Simulation summary

With r2SCAN+rVV10, we obtain for Cu2GaAlTe4 (101) (I-4) (top layer Cu, then Te, Cu, Te and Ga and, on the other side, top layer Te, then Al) a mean surface energy γ of 0.59 J/m2 and an azimuthally averaged mean surface stress (tensile > 0) of 0.1 N/m.
With r2SCAN meta-GGA, we obtain for Mn11Pd21 (100) (P4/mmm) (top layer MnPd7, then Mn4Pd4 and, on the other side, top layer Mn4Pd4, then Mn2Pd6) a mean surface energy γ of 1.65 J/m2 and an azimuthally averaged mean surface stress (tensile > 0) of 1.7 N/m.
With r2SCAN meta-GGA, we obtain for SrMg2InGe (101) (I4mm) (top layer Mg, then In and, on the other side, top layer Sr, then Mg) a mean surface energy γ of 0.84 J/m2 and an azimuthally averaged mean surface stress (tensile > 0) of 0.3 N/m.
With r2SCAN meta-GGA, we obtain for the (101) surface of Fe3Co (Immm) (ending in Fe over Fe and Co and, on the other side, ending in Fe over Co) a mean surface energy γ of 2.86 J/m2 and an azimuthally averaged mean surface stress (tensile > 0) of 2.4 N/m.